First-principles data

We ran r2SCAN+rVV10 on a Pca2_1 HfO2 (001) slab in vacuum (3 cation layers) (polar axis [001], coverage of 2 H2O per 26 Å² on each face, with 1 H⁺ per 26 Å² shifted from the positive face to the negative face) (remark: not checked against measurements) and found that its mean bond length in cation layer 1 (counted from the polarization's positive face) is 2.128 Å, its mean bond length in cation layer 2 (counted from the polarization's positive face) is 2.133 Å and its mean bond length in cation layer 3 (counted from the polarization's positive face) is 2.128 Å.
When a Pca2_1 ZrO2 (001) slab in vacuum (6 cation layers) (Ps along c, 1 × (NH2⁻ on the + face, H⁺ on the − face) adsorbed per cell of area 27 Å²) is calculated with r2SCAN+rVV10 (remark: not checked against measurements), the mean bond length in cation layer 1 (counted from the polarization's positive face) is 2.094 Å, the mean bond length in cation layer 2 (counted from the polarization's positive face) is 2.154 Å, the mean bond length in cation layer 3 (counted from the polarization's positive face) is 2.149 Å, the mean bond length in cation layer 4 (counted from the polarization's positive face) is 2.150 Å, the mean bond length in cation layer 5 (counted from the polarization's positive face) is 2.148 Å and the mean bond length in cation layer 6 (counted from the polarization's positive face) is 2.110 Å.
We ran r2SCAN+rVV10 on a freestanding (110)-oriented tetragonal Hf0.5Zr0.5O2 (P42/nmc) thin film with a thickness of 6 cation layers (indexing cell: 3.6 × 3.6 × 5.2 Å, cation order: alternating Hf/Zr planes, H2O coverage: 2 per 26 Å² cell on each face) (remark: not checked against measurements; it may have no barrier to the lower form; only metastable) and found that its mean bond length in cation layer 1 (counted from the surface, mean of both faces) is 2.192 Å, its mean bond length in cation layer 2 (counted from the surface, mean of both faces) is 2.129 Å and its mean bond length in cation layer 3 (counted from the surface, mean of both faces) is 2.155 Å.